InGaZnO4 quenched into the amorphous state at 3 K ps⁻¹, O atom (bonded to 1 Ga and 2 Zn; to 1 In, 1 Ga and 2 Zn without the defect; 3.26 Å from the defect) at an O vacancy holding two H (charge 0; as two H on metals; the missing O was bonded to 1 In, 1 Ga and 1 Zn; nearest metals Zn at 2.1 Å, In at 2.1 Å, Zn at 2.7 Å, Ga at 3.0 Å and Ga at 3.1 Å) by LAK on r2SCAN geometries (remark: such values missed their lab check; a learned potential made the glass) → quadrupole coupling C_Q of ¹⁷O 4.23 MHz